r²SCAN run on BaPt5Ga2 (Immm, No. 71) finished: field gradient Vzz (Ba) = -6.22 ×10²¹ V/m², field gradient's asymmetry (Ba) = 0.90, quadrupole coupling size (Ba) = 35.5 MHz, highest NQR line (Ba) = 20.0 MHz, field gradient Vzz (Ga) = 5.83 ×10²¹ V/m², field gradient's asymmetry (Ga) = 1
r2SCAN+rVV10 shifted to the HSE06 gap run on K4SI2 (I4/mmm) finished: refractive index at 589 nm (across c) = 1.74, refractive index at 589 nm (along c) = 1.75
r²SCAN run on GdYO3 (Pnma, No. 62) finished: mean Bader charge (Gd) = 2.12 e, mean Bader charge (Y) = 2.20 e, mean Bader charge (O) = -1.44 e
HSE06 run on Ag2HgSiTe2Se2 (Fmm2, No. 42) finished: calculated band gap = 0.64 eV
r²SCAN run on Pb2(BO3)F (P63/m, No. 176) finished: field gradient Vzz (Pb) = -31.6 ×10²¹ V/m², field gradient's asymmetry (Pb) = 0.29, field gradient Vzz (B) = 2.75 ×10²¹ V/m², field gradient's asymmetry (B) = 0.05, quadrupole coupling size (B) = 2.70 MHz, highest NQR line (B) = 1.35 MHz
r2SCAN shifted to the HSE06 gap run on CaIrF5 (C2/c, No. 15) finished: refractive index at 589 nm (along b) = 1.57, refractive index at 589 nm (perpendicular to the bc plane) = 1.58, refractive index at 589 nm (along c) = 1.67
r2SCAN+rVV10 run on KPbPSe4 (P21/m, No. 11) finished: mean Bader basin volume (K) = 22.0 Å³, mean Bader basin volume (Pb) = 25.0 Å³, mean Bader basin volume (P) = 14.3 Å³, mean Bader basin volume (Se) = 34.8 Å³
r2SCAN+U run on Pu2ClF6 (Immm, No. 71) finished: mean Bader charge (Pu) = 2.59 e, mean Bader charge (Cl) = -0.64 e, mean Bader charge (F) = -0.76 e
r²SCAN run on Ca2PdGe2 (C2/m, No. 12) finished: volume = 21.8 Å³/atom
r²SCAN run on Ta2SeS2 (P21/m, No. 11) finished: interband ε2 (3 eV) = 9.6, interband ε2 (5 eV) = 8.8
r2SCAN+rVV10 run on Hg3(BF4)2 (R-3m, No. 166) finished: formation energy = -2.28 eV/atom
r²SCAN run on Ce6TiSi2S14 (P3) finished: formation energy = -1.98 eV/atom